- ZnGaON (space group Pmc21): r²SCAN m*_DOS (electrons) 0.17 m_e, Nc at 300 K 1.8e+18 cm⁻³, energy separation to the next conduction band 2.69 eV, hole effective mass 1.0 m_e, density-of-states mass md* for holes 3.2 m_e, NV (300 K) 1.4e+20 cm⁻³
- monoclinic TiPd4Au2 (space group C2/m, #12): r²SCAN elastic stiffness C11 233 GPa, elastic stiffness C12 165 GPa, elastic stiffness C13 129 GPa, elastic stiffness C22 221 GPa, elastic stiffness C23 162 GPa, elastic stiffness C33 228 GPa
- C7H7ClCuNO2 (space group P21/c): r2SCAN+rVV10 elastic stiffness C46 -6.1 GPa
- tetragonal SrCrIrP2 (space group I-4m2, #119): r²SCAN absolute value of the spin moment μS at the Cr site (SOC included) 2.43 Bohr magnetons
- rhombohedral Ta7Ir6 (space group R-3m, #166): r²SCAN Fermi-level DOS projected onto Ta 5d orbitals (per eV per Ta atom) 0.90, Fermi-level DOS projected onto Ir 5d orbitals (per eV per Ir atom) 0.51
- rhombohedral Zr2AgC (space group R-3m, #166): r²SCAN saturation magnetisation μ_0M_s 0.11 T, spin polarization ratio at the Fermi level -57 %
- monoclinic CePuO5 (space group C2/c, #15): r²SCAN me* along b 4.9 m_e, electron effective mass along a direction 4° from [10−1] 28 m_e, electron effective mass along a direction 7° from [101] 38 m_e
- ZnMn3O(PO4)3 (space group P21/m): r2SCAN+U E_above_hull 61 meV atom⁻¹, mass density 3.67 g/cm3
- monoclinic CoPdTe4 (space group C2/m, #12): r2SCAN+rVV10 unscreened Drude ħω_p 4.16 eV, lowest unscreened intraband plasma energy over electric-field directions 3.27 eV, energy of the lowest plasmon mode 18.20 eV, Q_LSP (−ε′/ε″) at 633 nm 0.22, opaque-surface solar absorptance α_sol 38 %, visible light transmission (VLT) through a 10 nm film 22 %
- Sm5Ru19P12 (space group P-62m): r²SCAN bulk modulus K 219 GPa
- LaIrAl6 (space group P4/mmm): r²SCAN bulk modulus K 97 GPa
- cubic NaLiSr2H6 (space group Fm-3m, #225): r²SCAN calculated minimum direct band gap 2.33 eV